With r2SCAN+rVV10//rev-vdW-DF2, we obtain for Si3H8 adsorbed on Si-terminated NbSi2(10-12) precovered with 6.5 Br per nm² (1.53 nm² cell) (remark: a rough estimate, and no saddle) an energy required to push the molecule through the adsorbed layer, relative to the gas of 0.83 eV.

With rev-vdW-DF2, we obtain for Al(CH3)3 adsorbed on Rh(111) with a precoverage of 7.0 CH3 nm⁻² (1.01 nm² of surface per periodic cell) (remark: a rough estimate, and no saddle; the path's top lies elsewhere) an energy required to push the molecule through the adsorbed layer, relative to the gas of 0.42 eV.

With rev-vdW-DF2, we obtain for MoOCl4 adsorbed on Mo(110) with a precoverage of 10.7 CO nm⁻² (1.12 nm² of surface per periodic cell) (remark: a rough estimate, and no saddle; the path's top lies elsewhere) an energy required to push the molecule through the adsorbed layer, relative to the gas of 0.59 eV.